Computed values

compound; system; functional; remark; result
Zr at the coincidence interface of Ru(0001) with Ta-terminated WC-type TaN(0001); one solute atom per 1.01 nm², matched at 16:13 surface cells, rotated by 13.9°, TaN strained by 2.2% and 2.2%; RPBE; "the same calculation in r2SCAN missed its lab check; an idealized interface, with no sites tried inside the TaN; the conductor would break within itself first"; Rice-Wang strengthening energy per solute atom (positive = strengthening, negative = embrittling), solute remaining on the TaN surface 0.41 eV
reaction SiH3CH3* → CH3* + SiH3* on Si-terminated CoSi2(111) precovered with 0.7 iPr-dad per nm²; 1.49 nm² cell, iPr-dad: 1,4-diisopropyl-1,4-diazabutadiene; rev-vdW-DF2; -; "TS C···Si distance (bond cleavage) 2.31 Å; ν‡ (magnitude of the imaginary frequency, fixed slab) 514 1/cm; q_ads(TS), net Bader charge -0.13 e; E_ZPE(TS) − E_ZPE(IS) -0.06 eV"
cubic Y2O3; Ge_Y–Si_Y pair, in its lowest form at each charge; DFT-HSE06; "its two charges lie on unlike sites or axes; not checked against measurements"; "(0/2−) defect level above the top of the valence band 4.95 eV; rate of change with pressure of ET − EV for the (0/-2) level 41 meV/GPa; shift per unit pressure of the (0/-2) trap depth measured from the conduction band edge, EC − ET -12 meV/GPa"
reaction MoCp2Cl2* → MoCp2Cl* + Cl* on Mo(110) precovered with 11.4 O per nm²; 1.75 nm² cell; optB88-vdW//rev-vdW-DF2; "the same calculation in rev-vdW-DF2 missed its lab check on clean surfaces' barriers; the layer has a lower arrangement that the search missed; the barrier may be far too high, as the path may not begin at the reactant's lowest pose; the layer rearranges into a higher form than its reference, and a lower one may exist; no saddle was found on the path"; energy of the highest point on the proposed path relative to the adsorbed reactant 0.66 eV